Computed values

Crystal, Space group, System, Theory, Remark, Result, experiment
Cu₅Zn₄Sn, P4/mmm, -, r2SCAN meta-GGA, -, unit cell dimension a 3.012 Å; lattice constant c 14.97 Å; calculated density 8.535 g/cm^3; nearest-neighbor distance averaged over all atoms 2.569 Å, -
In₃Al₂N₅, C2/m, -, r2SCAN meta-GGA, -, unit cell dimension a 10.48 Å; lattice parameter b 3.106 Å; lattice constant c 7.713 Å; calculated density 7.089 g/cm^3; nearest-neighbor distance averaged over all atoms 2.135 Å; β (conventional cell) 119.1 °, -
C16H4Cl4As4, P-1, at 1.5 GPa, rVV10, "doubtful: the k-mesh, or the interpolation on it, may be too coarse", unit cell dimension a 5.498 Å; lattice parameter b 7.539 Å; lattice constant c 9.503 Å; nearest-neighbor distance averaged over all atoms 1.428 Å; mean As-site bond distance (CN = 2) 1.921 Å, -
Zr₂W₂N₃, C2/m, uniaxial [100] strain of +1.6%, r2SCAN meta-GGA, -, unit cell dimension a 10.97 Å; lattice parameter b 3.076 Å; lattice constant c 5.468 Å; calculated density 11.27 g/cm^3; nearest-neighbor distance averaged over all atoms 2.177 Å; smallest first-neighbour distance of tungsten 2.125 Å, -
Ag5Au2, C2/m, -1% biaxial strain in the (100) plane, r2SCAN meta-GGA, -, unit cell dimension a 5.107 Å; lattice parameter b 2.885 Å; lattice constant c 16.46 Å; calculated density 12.83 g/cm^3; nearest-neighbor distance averaged over all atoms 2.861 Å; smallest first-neighbour distance of gold 2.869 Å, -
tetragonal Mo₂N, -, uniaxial [110] strain of +2.4%, r2SCAN meta-GGA, -, unit cell dimension a 4.302 Å; lattice constant c 7.860 Å; calculated density 9.408 g/cm^3; nearest-neighbor distance averaged over all atoms 2.083 Å; smallest first-neighbour distance of nitrogen 2.083 Å; longest center-to-vertex distance in the N coordination polyhedron 2.154 Å, "unstrained Mo2N (β, tetragonal, I41/amd): a = 4.204 Å, density = 9.3 g/cm³"
Sr2LuRuO6, P4/mmm, -, r2SCAN meta-GGA, not the ground state, unit cell dimension a 4.114 Å; lattice constant c 8.130 Å; calculated density 6.604 g/cm^3; nearest-neighbor distance averaged over all atoms 2.168 Å, -
WMoO₆, R3m, -1.5% (0001) biaxial strain, HSE06 hybrid DFT, -, unit cell dimension a 5.308 Å; lattice constant c 13.54 Å; calculated density 5.667 g/cm^3; nearest-neighbor distance averaged over all atoms 1.761 Å; smallest first-neighbour distance of molybdenum 1.751 Å; longest center-to-vertex distance in the Mo coordination polyhedron 1.751 Å, -
CTe₂, P4₂/mnm, under 2 GPa pressure, r2SCAN+D3(BJ), -, unit cell dimension a 6.540 Å; lattice constant c 4.315 Å; calculated density 4.808 g/cm^3; nearest-neighbor distance averaged over all atoms 1.903 Å; smallest first-neighbour distance of carbon 1.903 Å; longest center-to-vertex distance in the C coordination polyhedron 1.903 Å, -
In2Al2NP3, Pmm2, -, r2SCAN meta-GGA, -, unit cell dimension a 3.885 Å; lattice parameter b 7.664 Å; lattice constant c 5.354 Å; calculated density 4.069 g/cm^3; nearest-neighbor distance averaged over all atoms 2.209 Å, -
Li₂CuSbS₄, Pc, +2% (001) biaxial strain, r2SCAN meta-GGA, -, unit cell dimension a 6.500 Å; lattice parameter b 6.826 Å; lattice constant c 10.09 Å; calculated density 3.167 g/cm^3; nearest-neighbor distance averaged over all atoms 2.351 Å; smallest first-neighbour distance of sulfur 2.294 Å, -
C₆H₁₈Cr₂N₁₂, R3̄, -, r2SCAN+rVV10, -, unit cell dimension a 11.06 Å; lattice constant c 10.77 Å; calculated density 1.582 g/cm^3; nearest-neighbor distance averaged over all atoms 1.121 Å; smallest first-neighbour distance of chromium 2.045 Å; longest center-to-vertex distance in the Cr coordination polyhedron 2.085 Å, -